According to EAM (force field), intermetallic Fe3PtPd2 [P4/mmm, No. 123] (remark: without LO-TO splitting) has a highest Γ-point phonon frequency of 242 cm⁻¹.

According to PET-OMat-S+D3(BJ) (machine-learned potential), the indium gallium arsenide In5GaAs6 [Cm, No. 8] (remark: without LO-TO splitting) has a highest Γ-point phonon frequency of 235 cm⁻¹.

According to PET-OMAD-S (machine-learned potential), InCuSTe [R3m, No. 160] (remark: without LO-TO splitting) has a highest Γ-point phonon frequency of 269 cm⁻¹.

At the MEAM (force field) level, intermetallic MnFe2Ni3 [P2/m, No. 10] (remark: without LO-TO splitting) shows a highest Γ-point phonon frequency of 274 cm⁻¹.

According to PET-OMAD-S+D3(BJ) (machine-learned potential), Li3PSe4 [I-42m] (remark: without LO-TO splitting) has a highest Γ-point phonon frequency of 435 cm⁻¹.

According to PET-OMAD-S (machine-learned potential), the hafnium tin sulfide HfSnS4 [P2_1, No. 4] (remark: without LO-TO splitting) has a highest Γ-point phonon frequency of 376 cm⁻¹.

At the DFT-PBE level, the lithium copper chloride LiCuCl2 [P3m1, No. 156] (remark: without LO-TO splitting) shows a highest Γ-point phonon frequency of 328 cm⁻¹.

At the DFT-PBEsol level, TaW2Si6 [C2/m] (remark: without LO-TO splitting) shows a highest Γ-point phonon frequency of 419 cm⁻¹.

According to DFT-PBEsol, ordered CrP0.5As0.5 [Pmn2_1, No. 31] (remark: without LO-TO splitting) has a highest Γ-point phonon frequency of 431 cm⁻¹.

According to PET-OMat-S (machine-learned potential), CuCsCl2Br [Cmcm, No. 63] (remark: without LO-TO splitting) has a highest Γ-point phonon frequency of 269 cm⁻¹.

At the DFT-PBEsol level, MgIn2TiN4 [P-6m2] (remark: without LO-TO splitting) shows a highest Γ-point phonon frequency of 577 cm⁻¹.

According to MACE-MPA-0 (machine-learned potential), FeCoB2 [Pmn21] (remark: without LO-TO splitting) has a highest Γ-point phonon frequency of 709 cm⁻¹.